Calculated properties

DFT (PBEsol) predicts that a sheet of VSSe (remark: doubtful) has a vacuum work function of 5.27 eV.
DFT (LDA) predicts that a two-dimensional crystal of vanadium disulfide (in-plane ε_xx = ε_yy = +1.6%) has a vacuum work function of 5.69 eV.
DFT (LDA) predicts that a two-dimensional crystal of chromium ditelluride (uniaxial Δa/a_0 = +1.6% at fixed transverse dimensions, with a the shortest lattice vector) has a vacuum work function of 5.36 eV.
DFT (PBE) gives a sheet of Nb2SnMoS8 (+0.8% uniaxial strain along a shortest lattice vector) a vacuum work function of 5.93 eV.
DFT (LDA) gives a two-dimensional crystal of Zr2MoTiSe8 (remark: doubtful) a vacuum work function of 5.38 eV.
DFT (LDA) gives a two-dimensional crystal of Lu2CNIBr (remark: doubtful) a vacuum work function of 4.82 eV.
DFT (PBE) predicts that a two-dimensional crystal of iron selenide (in-plane ε_xx = ε_yy = +1%) (remark: doubtful) has a vacuum work function of 4.39 eV.
DFT (PBEsol) predicts that a sheet of ZrPtSe3Te (-1% biaxial strain in its plane) (remark: doubtful) has a vacuum work function of 4.53 eV.
PW91 predicts that a two-dimensional crystal of iron(II) iodide has a vacuum work function of 5.02 eV.
optB88-vdW predicts that a sheet of HfTiSe4 (remark: doubtful) has a vacuum work function of 5.56 eV.
DFT (LDA) gives a two-dimensional crystal of ZrSnS2Se2 (remark: doubtful) a vacuum work function of 6.21 eV.
DFT (PBEsol) predicts that a sheet of WMoS4 (+1.5% uniaxial strain in its plane, at right angles to a shortest lattice vector, other dimensions held) (remark: doubtful) has a vacuum work function of 5.68 eV.